First-principles data

When the gas-phase bond fission of TaO2I yielding TaOI + O is calculated with B2GP-PLYP-D3(BJ)//ωB97X-D3(BJ) (remark: not checked against measurements; a ground state's spin is unsure), the bond dissociation energy at 0 K is 7.15 eV.